DFT results

* BePbSn2Te4 [P2/m]: DFT (PBEsol) lowest optical phonon at the zone centre (negative if imaginary) -198.6 cm⁻¹
* SrMg2Bi2 [I4/mmm], +1% biaxial strain in the (001) plane: SevenNet-l3i5+D3(BJ) (machine-learned potential) lowest optical phonon at the zone centre (negative if imaginary) 32.66 cm⁻¹